Simulation summary

Co₂ZnB₂ [Cmmm] was studied in r²SCAN+rVV10, where its net magnetic moment μ equals 0.00 μB per atom. Within r2SCAN, Na₂PdSb [F4̄3m] is found to have a theoretical density of 5.70 g/cc, a cohesive energy of 2.60 eV/atom and a density of states at the Fermi level of 0.47 per eV per atom. Within r²SCAN+rVV10, CsAlTe₂ [C2/c] is found to have an orientation-averaged dn/dp of 83.52 10⁻³ per GPa, a highest AO figure of merit for longitudinal acoustic waves of 242.42 10⁻¹⁵ s³/kg and a Brillouin figure (n⁷p²/ρv)_max of 1523.7 10⁻⁹ m² s/kg. Within HSE06 with spin-orbit coupling, Rb₂AgYF₆ [I4/m] is found to have an offset of the lowest direct bandgap above the fundamental bandgap (HSE06 hybrid functional with spin–orbit interaction) of 0.22 eV and a HSE06 band gap reduction due to spin-orbit coupling of 0.06 eV. Within PBE, LiMgIr₂ [Fm3̄m] is found to have a formation enthalpy of 0.01 eV/atom. AgBTe₂ [I4̄2d] was studied in r2SCAN, where its optical permittivity ε_opt equals 10.29. Within r²SCAN+rVV10, InI [Immm] is found to have a calculated bandgap energy of 0.56 eV. Within r2SCAN, Sr5(PO4)3F [P63/m] is found to have a formation enthalpy of -3.26 eV/atom. Within Boltzmann equation in r²SCAN, Dy₂O₂Te [C2/c] (temperature: 300) is found to have a directionally averaged lattice thermal conductivity κ_L at 300 K from the r2SCAN phonon BTE of 5.29 W/m·K, a r2SCAN phonon thermal conductivity κ_ph in the direction of poorest heat conduction at 300 K of 2.09 W/m·K, a lattice thermal conductivity anisotropy κ_max/κ_min at 300 K (r2SCAN) of 3.5, a mode-averaged phonon linewidth normalized by frequency at 300 K with the r2SCAN meta-GGA of 1.4 % and a proportion of κ_L due to wave-like phonon tunnelling at 300 K (Boltzmann equation, r2SCAN) of 4 %. Within HSE06, NaHSe [R3m] is found to have a calculated bandgap energy of 3.54 eV. Li3CrO3F [P2/m] was studied in r²SCAN+U, where its theoretical density equals 3.62 g/cc and its formation energy ΔE_cp relative to the most competing phases equals 52 meV/atom. Hg₃TaOF₅ [P1] was studied in G0W0 from r²SCAN, before the exciton, where its calculated G0W0 band gap without excitonic effects equals 4.15 eV. Within an independent-particle absorption spectrum (r²SCAN+rVV10, shifted to HSE06's gap), AuSbO₄ [Cmmm] is found to have a birefringence value (Δn) at λ = 589 nm of 0.491, a RI at 589 nm of 2.21 and a calculated absorption onset relative to the band gap of 0.39 eV. Li₂Be₂SiTe₅ [Imm2] was studied in r2SCAN, where its effective hole mass m_h* along the direction of largest mass equals 5.90 m₀, its VB1–VB2 splitting at the VBM equals 0.13 eV, its minimum energy separation to the next conduction band for states near the CBM equals 1.47 eV and its minimum VB1–VB2 splitting over states near the VBM equals 0.01 eV. Rb(AsF₃)(BF₄) [R3] was studied in r2SCAN, where its net magnetic moment μ equals 0.00 μB per atom. Within r²SCAN+rVV10 with independent particles and HSE06's gap, Ra₂ZrSe₄ [I4/mmm] (gap: HSE06, wavelength: 589, thickness: 500) is found to have a polarization-dependent absorption edge shift of 0.93 eV, an absorption coefficient at 589 nm of 6.06 per μm, a theoretical maximum solar cell efficiency for a film 500 nm thick of 24.6 % and an electronic contribution to the relative permittivity at the independent-particle level of 7.37. TmMgZn₄ [F4̄3m] was studied in r2SCAN, where its average volume per atom equals 17.1 Å^3/atom. Within r²SCAN+D4, AgHgSBr [Pmma] is found to have a theoretical density of 6.58 g/cc and a formation energy ΔE_cp relative to the most competing phases of -19 meV/atom. Measurements on AgHgSBr (orthorhombic) find a density of 6.59 g/cm³ (X-ray density). Ra₂TiO₄ [Pna2₁] was studied in r2SCAN, where its average volume per atom equals 18.9 Å^3/atom. Within r2SCAN, Ho₃Sc [Pm3̄m] (non-spin-polarized) is found to have an average volume per atom of 29.5 Å^3/atom. RuOsSi2 [Fm-3m] was studied in PBEsol, where its net magnetic moment μ equals 0.00 μB per atom. Hg₃CdAs₂I₂ [Pmc2₁] was studied in r²SCAN+rVV10, averaged at 300 K, where its average hole effective mass equals 0.64 m₀. ZnAlSbBr₂ [C222₁] was studied in HSE06+D3, where its formation enthalpy equals -0.61 eV/atom. Within r2SCAN, Zn(SeCN)₂ [P2₁2₁2₁] is found to have a r2SCAN high-frequency relative permittivity of 3.06. Within HSE06, Sn2AsBr [R-3m] is found to have a calculated bandgap energy of 0.00 eV. Tl2SrO2 [R-3m] was studied in r2SCAN, where its net magnetic moment μ equals 0.00 μB per atom. AlCl₃ [C2/m] was studied in rev-vdW-DF2, where its theoretical density equals 2.49 g/cc. In the lab, it shows a density of 2.44 g/cm³ (D015). Within r²SCAN+rVV10, Hf2NCl2 [P-3m1] is found to have a net transport spin polarization along the majority-spin direction of 0.0 %, a √⟨v_F²⟩ of 8.19 10⁵ m/s, a smallest principal plasma frequency of 0.54 eV, a bulk resistivity times mean free path, ρ_0λ of 19.6 10⁻¹⁶ Ω m², a ρλ along the best axis of 13.1 10⁻¹⁶ Ω m² and an intraband plasma frequency maximised over crystal directions of 5.57 eV. PdSeS [P2₁2₁2₁] was studied in r²SCAN+rVV10, where its min. optical phonon freq. equals 23 cm⁻¹ and its frequency of the highest optical mode at the Γ point (LO–TO splitting included) equals 383 cm⁻¹. ZnMnO₂ [P3m1] was studied in r²SCAN+U, where its theoretical density equals 5.04 g/cc and its formation energy ΔE_cp relative to the most competing phases equals 17 meV/atom. Within HSE06, Sr₃SiO [C222₁] is found to have a formation enthalpy of -1.33 eV/atom. LaAcF6 [P-6m2] was studied in r2SCAN, where its theoretical density equals 6.89 g/cc, its formation energy ΔE_cp relative to the most competing phases equals 24 meV/atom and its cohesive energy equals 6.11 eV/atom.